| Compound | Symmetry | System | Method | Median free path (heat carriers) [nm] | Median speed (heat carriers) [km/s] | Median lifetime (heat carriers) [ps] |
|---|---|---|---|---|---|---|
| YSc3S6 | P21/m | at 300 K | r2SCAN | 17 | 3.0 | 5.4 |
| Fe1 Ga1 | R-3m, #166 | 300 K | r2SCAN | 30 | 2.6 | 7.6 |
| YCoF5 | C2/c | at 300 K | r2SCAN+U | 6.4 | 2.9 | 1.8 |
| B2 K3 O12 Ta3 | P-62m, #189 | 300 K | r2SCAN | 3.4 | 3.4 | 1.1 |
| B1 O3 Y1 | Cmcm, #63 | 300 K | r2SCAN | 67 | 4.2 | 12 |
| huntite-type LaSc3(BO3)4 | - | 600 K | r2SCAN | 1.7 | 2.5 | 0.66 |
| Al1 Be1 Ga1 Se4 | I-4, #82 | 300 K | r2SCAN | 130 | 2.5 | 47 |
| F1 O1 Y1 | Pnma, #62 | 600 K | r2SCAN | 5.6 | 3.1 | 2.0 |